PBE predicts that a neutral O vacancy (site 3 of 3) in RbLaRu2O6 (P4/mmm) (30-atom cell) has an average outward displacement of the defect's nearest neighbors of -0.048 angstrom and a maximum atomic displacement in the host lattice of 0.268 angstrom.
PBEsol+D3 gives an ultrathin sheet of tetragonal CuSnO2 (P4mm, tetragonal) (3 layers) a D(E) averaged from about 0.2 eV below to about 0.2 eV above EF of 0.339 states/eV per atom.
PBE predicts that the (010) surface of PtNi2Al3 (Cmmm) (6.2 Å film) (remark: doubtful: it includes the strain energy of another functional's geometry) has a surface energy per unit area of 1.58 J/m2.
PBE+D3(BJ) predicts that hexagonal MoSSe (P-6m2, hexagonal) (under +0.8% of biaxial strain in the (0001) plane) has a unit-cell parameter a of 3.236 angstrom and a lattice constant c of 12.36 angstrom.
PBE+D3(BJ) predicts that monoclinic BiSb3Se2TeS3 (Cm, monoclinic) has a mass per unit volume of 6.050 g cm⁻³, an average nearest-neighbor distance of 2.768 angstrom, a unit-cell parameter a of 19.00 angstrom, a cell parameter along the b axis of 4.015 angstrom, a lattice constant c of 6.940 angstrom and a cell angle beta (conventional cell) of 97.48 degrees.
LDA predicts that a (100)-oriented tetragonal CdZn2S2Se surface (I-4m2, tetragonal) (4.0 Å film) has a computed E_gap of 2.20 eV.
PBEsol predicts that the (010) surface of FeCoB2 (Pmc21) (3.9 Å film) has a D(E) averaged from about 0.2 eV below to about 0.2 eV above EF of 0.931 states/eV per atom, a spin polarisation of the electronic states near the Fermi level of -79.49 % and a largest local spin magnetic moment μ_spin of 2.318 μ_B.
PBEsol gives triclinic GeSi3C (P1, triclinic) a unit-cell parameter a of 3.546 angstrom, a cell parameter along the b axis of 5.097 angstrom and a lattice constant c of 9.454 angstrom.